DD-PBE0 on HSE06 geometries run on wurtzite aluminium nitride, complex formed by a germanium-for-aluminum substitution and a missing aluminum atom, charge -1, spin 1/2, about Cs symmetry, nucleus: Ge with 4 N at 1.79 to 1.91 Å, part of the defect, 4.9 Å from the atom with the most spin finished: ⁷³Ge quadrupolar coupling constant = 40.2 MHz, atomic spin population (Voronoi partitioning) = 0.000 electrons
HSE06 run on tetragonal germanium(IV) oxide, iridium-for-germanium substitution, charge +1, spin 1, about D2h symmetry, nucleus: Ge with 6 O at 1.87 to 1.95 Å, 3.47 Å from the atom with the most spin, mean of 4 alike finished: ⁷³Ge quadrupolar coupling constant = 19.3 MHz, quadrupole asymmetry parameter = 0.83, atomic spin population (Voronoi partitioning) = -0.001 electrons, s-projected spin magnetization within the atom's PAW sphere = -0.001 electrons, p-orbital spin population in the atom's PAW sphere = -0.001 electrons